At the DFT (r2SCAN) level, Mg on C's site next to Sn on C's site in C [Fd-3m] (in its lowest form at each charge) shows a lowest principal value of the defect elastic dipole, q = +1, Fermi energy at the valence-band maximum (expansion positive) of 34.1 eV, an intermediate principal value of the elastic dipole tensor (positive = expansive) for charge state +1, Fermi level at the VBM of 75.4 eV and a largest eigenvalue of the defect force-dipole tensor at charge +1, with the Fermi level at the valence band edge (positive when the defect expands the lattice) of 82.6 eV.

According to DFT (r2SCAN), C on O's site next to Ta on Hf's site in HfO2 [Pca21] (in its lowest form at each charge) (remark: not checked against measurements) has a lowest principal value of the defect elastic dipole, q = -1, Fermi energy at the valence-band maximum (expansion positive) of 1.4 eV, an intermediate principal value of the elastic dipole tensor (positive = expansive) for charge state -1, Fermi level at the VBM of 5.2 eV and a largest eigenvalue of the defect force-dipole tensor at charge -1, with the Fermi level at the valence band edge (positive when the defect expands the lattice) of 7.3 eV.